Computed values

FeNiB2 (I-4m2) by GGA-PBE -> lattice constant a 2.954 angstrom, c-axis length 14.71 angstrom, theoretical density 7.045 g cm⁻³, mean nearest-neighbour (NN) spacing 1.956 angstrom, minimum distance between any two atoms 1.804 angstrom
β-molybdenum disilicide, (0001) slab, film thickness 4.4 Å by GGA-PBE -> E_vac − EF 4.22 eV [lab value: MoSi2 (I4/mmm): work function 4.5 eV (approximate mid-value of reported values)]